Calculated properties

At the HSE level, full-Heusler CrCo₂Al (under biaxial strain of -1% in the (001) plane) shows an average volume per atom of 11.4 Å³/atom.
According to LDA, TiMo₂GaC₂ [No. 194] has a DOS near EF (about ±0.4 eV) of 0.426 states/eV per atom.
According to HSE, K₂Na₂Cu₄TeSe₃ [No. 8] has a calculated energy gap of 1.04 eV.
At the PET-MAD-S 1.6 (machine-learned potential) level, Na₂LiInBr₂Cl₄ [No. 1] shows an isotropic aggregate VS of 1.735 km s⁻¹ and a Debye temperature ΘD from the average sound velocity of 192.8 K.
According to r2SCAN+D3(BJ)-ATM, Li2TiN2 [P-3m1] has an average volume per atom of 8.6 Å³/atom.
According to r²SCAN, Ti4Pt4Ge3Si [Pmm2] has a frequency of the lowest Γ-point optical mode (negative values denote imaginary frequencies) of 82.16 cm^-1, a mean phonon thermal conductivity κph at a temperature of 300 K of 23.22 W m⁻¹ K⁻¹ and an isotropic average of the lattice thermal conductivity tensor at 300 K in the absence of isotopic disorder of 23.70 W m⁻¹ K⁻¹.
At the HSE level, CaZnAl [No. 74] shows a calculated energy gap of 0.00 eV.
At the HSE level, PbSi5 [C2/m] (+1.2% biaxial strain in the (001) plane) shows a calculated minimum direct band gap of 0.641 eV, an E(ε) − E(0) of 3.630 meV/atom and an average in-plane stress (tensile positive) of 2.100 GPa.